Simulation summary

According to r²SCAN molecular dynamics, the recoil ejection of Si(NH2) from the surface of rearranged form of amorphous Si3N4 with NH2 and NH (kick along the outward normal to the group Si(NH2) as a whole, which has 3 Si-N bonds to the surface and whose Si lies 2.25 Å below the highest atom, 1.16 nm² cell at 0 K, one trajectory after a recoil of 15.18 eV) (remark: a learned potential made the glass) has a force on the Si(NH₂) group directed back towards the surface at 6.63 fs of 8.65 eV/Å, a force on the Si(NH₂) group directed back towards the surface at 14.79 fs of 9.73 eV/Å, a force on the Si(NH₂) group directed back towards the surface at 24.56 fs of 7.07 eV/Å, a force on the Si(NH₂) group directed back towards the surface at 43.01 fs of 0.87 eV/Å, a force on the Si(NH₂) group directed back towards the surface at 70.24 fs of -0.82 eV/Å and a force on the Si(NH₂) group directed back towards the surface at 97.23 fs of 2.50 eV/Å.